Simulation summary

Li<sub>4</sub>ZnP<sub>2</sub> in No. 160, temperature: 300, carriers: holes, doping: 19; DFT-r2SCAN; Fröhlich scattering rate for holes in the pristine material at room temperature: 53.0 per ps; ε<sub>∞</sub> (AMSET input): 8.2; static dielectric constant ε<sub>s</sub> (AMSET input): 16.8; effective polar-mode energy E<sub>po</sub>: 42 meV; longitudinal elastic modulus (AMSET input): 113 GPa